First-principles data

When Be1 Cu1 Sb1 [R-3m, #166] is calculated with DFT-r2SCAN, the density of states within about 0.2 eV of the Fermi energy is 0.334 states/eV per atom. When Al1 Au1 Pd2 [P4/mmm, #123] is calculated with DFT (LDA), the density of states within about 0.2 eV of the Fermi energy is 0.322 states/eV per atom and the mean Fermi velocity ⟨vF⟩ is 8.142 10⁵ m/s. When Au1 Zn5 [P-62m, #189] is calculated with HISS+SOC, the density of states within about 0.2 eV of the Fermi energy is 0.130 states/eV per atom. We ran DFT-HSE06 on CaAuGa6 [P4/mmm] and found that its density of states within about 0.2 eV of the Fermi energy is 0.241 states/eV per atom. When Ge4 Ir1 Pt1 [P4/mmm, #123] is calculated with DFT-r2SCAN, the density of states within about 0.2 eV of the Fermi energy is 0.223 states/eV per atom. We ran r²SCAN+rVV10 on Al1 Ni1 Sc1 [P-62m, #189] and found that its density of states within about 0.2 eV of the Fermi energy is 0.755 states/eV per atom. When Ge2 La2 O1 Y2 [I4/mmm, #139] is calculated with DFT-HSE06 (remark: doubtful: the average over energy may be far from the value at the Fermi level itself, and can even change the other way), the density of states within about 0.2 eV of the Fermi energy is 0.762 states/eV per atom. We ran DFT-PBEsol on Ba1 Sn1 Zn1 [C2/m, #12] and found that its density of states within about 0.2 eV of the Fermi energy is 0.180 states/eV per atom, its modulus of rigidity (Hill average) is 28.42 GPa, its E_VRH is 68.23 GPa, its Drude ħω_p (rms average over x, y and z) is 2.071 eV, its product of resistivity and electron mean free path, averaged over directions is 71.54 10⁻¹⁶ Ω m² and its νH is 0.201. When Pt5 Ti1 [Cmmm, #65] is calculated with r²SCAN+SOC, the density of states within about 0.2 eV of the Fermi energy is 0.742 states/eV per atom. We ran r²SCAN+D3(BJ)-ATM on Au5 Ta1 [C2/m, #12] (+1.5% biaxial strain in the (001) plane) and found that its density of states within about 0.2 eV of the Fermi energy is 0.436 states/eV per atom, its energy relative to the unstrained structure is 4.172 meV atom⁻¹ and its mean in-plane stress (negative in compression) is 2.572 GPa. When B1 Co1 La1 N1 [P4/nmm, #129] is calculated with BLYP, the density of states within about 0.2 eV of the Fermi energy is 0.271 states/eV per atom. When Ag1 S1 Sb1 [Pmn2_1, #31] is calculated with DFT (LDA), the density of states within about 0.2 eV of the Fermi energy is 0.329 states/eV per atom. When PdAu2Zn2 [R-3m] (-1% biaxial strain in the (0001) plane) is calculated with DFT (LDA), the density of states within about 0.2 eV of the Fermi energy is 0.219 states/eV per atom. We ran DFT-r2SCAN on Cu1 La1 Y4 [P4/mmm, #123] (on the lattice of LaY4Ag) and found that its density of states within about 0.2 eV of the Fermi energy is 1.597 states/eV per atom, its Drude ħω_p (rms average over x, y and z) is 3.237 eV, its Drude ħω_p (ab-plane component) is 3.584 eV, its intraband plasma energy for polarisation parallel to the c axis is 2.396 eV, its product of resistivity and electron mean free path, averaged over directions is 13.87 10⁻¹⁶ Ω m² and its ρλ figure of merit for basal-plane transport is 12.36 10⁻¹⁶ Ω m². When orthorhombic palladium monosilicide (-2.4% uniaxial strain along [001]) is calculated with MS0, the density of states within about 0.2 eV of the Fermi energy is 0.240 states/eV per atom, the energy relative to the unstrained structure is 3.141 meV atom⁻¹ and the uniaxial normal stress (compression negative) is -3.021 GPa. We ran DFT-PBEsol on TiMoSi [P-62m] (remark: doubtful: the average over energy may be far from the value at the Fermi level itself, and can even change the other way) and found that its density of states within about 0.2 eV of the Fermi energy is 0.926 states/eV per atom.